Q: What does PBEsol+D3(BJ) give for InGaS₂Se (Cmc2₁, no. 36)?
A: The mean atomic volume is 22.0 Å3/atom.

Q: What does AK13 give for In₂Ga₅P₅Sb₂ (R3m, no. 160)?
A: The directionally averaged hole effective mass (harmonic mean) is 0.216 mₑ.

Task: estimate the PBEsol result for TiMn2Fe5 (I4/mmm) (remark: doubtful).
Answer: total magnetic moment per atom 0.57 Bohr magnetons per atom

Q: What does HSE06 give for Hf₂GaC (R3m, no. 160)?
A: The electronic density of states near the Fermi level (within about 0.2 eV) is 0.188 states/eV per atom, the ⟨vF⟩ is 7.597 10⁵ m/s, the G_VRH is 108.0 GPa, the E_VRH is 259.4 GPa, the elastic stiffness constant C11 is 315.9 GPa and the elastic stiffness constant C12 is 71.85 GPa.

Q: What does HSE06 give for WSe₃O₁₂ (C2, no. 5) ([001] axis strained by +2%, remaining dimensions unchanged)?
A: The theoretical minimum direct band gap is 1.476 eV, the energy relative to the unstrained structure is 3.233 meV/atom and the axial stress under uniaxial loading (tensile positive) is 5.970 GPa.

Q: What does HSE06+D3 give for Ga5Al3Se7S (P3m1)?
A: The theoretical bandgap energy is 1.82 eV.

Task: estimate the LDA result for Zr₄ZnC₂Bi (P6̄m2, no. 187).
Answer: mean atomic volume 16.9 Å3/atom

Task: estimate the HSE06 result for Zn₇CuO₈ (P4/mmm, no. 123).
Answer: maximum spin magnetic moment on a single atom 0.780 μ_B

Task: estimate the HSE06 result for LaCoIn₆ (P4/mmm, no. 123) (remark: without LO-TO splitting).
Answer: top zone-centre optical mode 197 cm⁻¹

Q: What does r2SCAN give for Y3Co4As4 (Immm)?
A: The electronic density of states near the Fermi level (within about 0.4 eV) is 0.643 states/eV per atom.

Task: estimate the HSEsol result for C₁₈H₈B₂N₄O₄ (P1̄, no. 2) (external pressure of 2 GPa) (remark: doubtful).
Answer: directionally averaged hole effective mass (harmonic mean) 0.903 mₑ

Q: What does MVS give for Ca4SrTe5 (R-3m)?
A: The theoretical minimum direct band gap is 3.243 eV.